Computed values

According to DFT-HSE06, AgInSeS (R-3m) (2:2 superlattice) has a ΔE_f of -0.45 eV per atom. At the DFT (LDA) level, Sn2Ge2SeSTe2 (Pm) shows a calculated band gap of 0.38 eV.